We ran r²SCAN+rVV10//rev-vdW-DF2 on the reaction cyclo[C(CH2CH3)(O)CCHCHCH]* → cyclo[C(CH2CH3)(O)CCCHCH]* + H* on Ru(10-15) (remark: not checked against measurements) and found that its Δ_rE for separately adsorbed species is -0.26 eV.

When the reaction MoCp(CO)2(NO)* → Mo(CO)2(NO)* + (Cp)* on Mo(321) is calculated with optB88-vdW//rev-vdW-DF2 (remark: this method puts whole depositions too far uphill), the Δ_rE for separately adsorbed species is -0.64 eV.